Simulation summary

Compound & Space group & Theory & Result \\
\hline
Sc5Sn3 & P63/mcm & r2SCAN & unscreened Drude plasma energy 1.67 eV; lowest volume plasmon energy E_p 14.36 eV; plasmonic FOM (−Re ε/Im ε) at 633 nm 0.03; percentage of solar radiation absorbed by an opaque slab 49 %; fraction of daylight transmitted by a 10-nm-thick film 28 %; width of the hyperbolic frequency range 0.00 eV \\
Ni5FeO4(BO3)2 & #26 & r2SCAN+U & distance to the convex hull 0.0 meV/atom; density ρ 5.29 g cm⁻³ \\
calcium silicon nitride (CaSiN2) & #64 & r2SCAN shifted to the HSE06 gap & refractive index n (λ → ∞) 2.08; optical permittivity ε_opt 4.34; real part of the complex refractive index at 589 nm 2.14; long-wavelength Δn 0.028; birefringence value (Δn) at λ = 589 nm 0.025; Abbe number V_d 28 \\
Pd2MnAl & P4/mmm & r2SCAN & unscreened Drude plasma energy 4.00 eV; unscreened plasma energy (minimum over polarisation directions) 2.95 eV; lowest volume plasmon energy E_p 14.69 eV; plasmonic FOM (−Re ε/Im ε) at 633 nm 0.15; percentage of solar radiation absorbed by an opaque slab 40 %; fraction of daylight transmitted by a 10-nm-thick film 23 % \\
TaPd2Se3 & #11 & r2SCAN+rVV10 & real part of the relative permittivity at 633 nm 9.2; imaginary part of the dielectric constant at a wavelength of 633 nm 11 \\
Ba2MgAu4Si3 & P-4m2 & r2SCAN & Fermi-level density of states g(E_F) in the presence of SOC 0.35 per eV per atom \\
Hf4ZnGa10Al & P4mm & r2SCAN & number of electrons in occupied 5d states per Hf atom 3.4; hafnium 5d band centre (filled states only, Fermi level at zero) -2.73 eV; number of electrons in occupied 3d states per Zn atom 9.9; zinc 3d band centre (filled states only, Fermi level at zero) -7.66 eV; number of electrons in occupied 4s states per Ga atom 1.0; gallium 4s band centre (filled states only, Fermi level at zero) -6.80 eV \\
CaCu4Ge2 & R-3m & r2SCAN & reflectivity (450 nm) 34 %; reflectivity (550 nm) 63 %; reflectivity (633 nm) 67 %; reflectivity (650 nm) 67 % \\
Sr3Pd7In2 & #166 & r2SCAN & real part of the relative permittivity at 633 nm -3.4; imaginary part of the dielectric constant at a wavelength of 633 nm 19 \\
Sr2Y3Te6 & #12 & r2SCAN+rVV10 & number of electrons in occupied 4d states per Y atom 2.0; number of electrons in occupied 5s states per Te atom 1.7; tellurium 5s band centre (filled states only, Fermi level at zero) -12.08 eV; number of electrons in occupied 5p states per Te atom 4.9; tellurium 5p band centre (filled states only, Fermi level at zero) -3.68 eV \\
Sc4CuAgGa2 & #166 & r2SCAN & formation energy per atom -0.49 eV atom⁻¹ \\
GdIrSi & #62 & r2SCAN & mean Bader basin volume V_Bader of Gd 16.2 Å³; mean Bader basin volume V_Bader of Ir 23.5 Å³; mean Bader basin volume V_Bader of Si 14.8 Å³ \\
C6H7N3 & #14 & r2SCAN+rVV10 & band-gap shift per unit pressure -67.4 meV/GPa; calculated hydrostatic deformation potential of the gap (dE_g/dlnV) 0.80 eV; calculated direct-gap volume deformation potential a_V 0.57 eV; B 11.8 GPa \\
Y6MnS8 & #225 & r2SCAN & G 51.8 GPa; Young's modulus E 130 GPa; negative ratio of transverse to axial strain 0.25; density ρ 4.24 g cm⁻³; B 87.2 GPa; universal anisotropy 1.2 \\
Rb3Sc2PaTe6 & #12 & r2SCAN+rVV10 & mean Bader basin volume V_Bader of Rb 29.3 Å³; mean Bader basin volume V_Bader of Sc 12.6 Å³; mean Bader basin volume V_Bader of Pa 24.0 Å³; mean Bader basin volume V_Bader of Te 47.3 Å³ \\
CrMn2Co & #225 & r2SCAN & mean Bader basin volume V_Bader of Cr 12.4 Å³; mean Bader basin volume V_Bader of Mn 12.3 Å³; mean Bader basin volume V_Bader of Co 13.8 Å³ \\
Pd2SnSb & #57 & r2SCAN & reflectivity (450 nm) 55 %; reflectivity (550 nm) 67 %; reflectivity (633 nm) 67 %; reflectivity (650 nm) 68 % \\
La2TiIr3Si4 & #115 & r2SCAN & interband ε_2 averaged over 800–2500 nm 31 \\
Ag8Al & #139 & r2SCAN & bulk modulus K 106 GPa \\
Li2Po & Fm-3m & HSE06 & calculated VBM–CBM gap 2.69 eV \\
Pd9CuIn2 & P4/mmm & r2SCAN & reflectivity (450 nm) 56 %; reflectivity (550 nm) 62 %; reflectivity (633 nm) 64 %; reflectivity (650 nm) 65 % \\
CoPdBr4 & #15 & HSE06 & maximum absolute site-projected moment within Co spheres 2.66 μ_B \\
V6WMo2 & #69 & r2SCAN & width of the hyperbolic frequency range 0.00 eV; interband ε_2 averaged over 800–2500 nm 31 \\
NpBrCl4 & #2 & r2SCAN+rVV10 & distance to the convex hull 105 meV/atom; E_coh 3.66 eV atom⁻¹; density ρ 4.20 g cm⁻³; formation energy E_f calculated with spin–orbit coupling (SOC) -1.734 eV atom⁻¹ \\